CdInSbTe [Pca2_1], (010) slab by r²SCAN+rVV10 -> ionization energy 5.08 eV
ordered ZnSiSb0.5As1.5 [C2], (001) slab by r²SCAN+rVV10 -> ionization energy 4.85 eV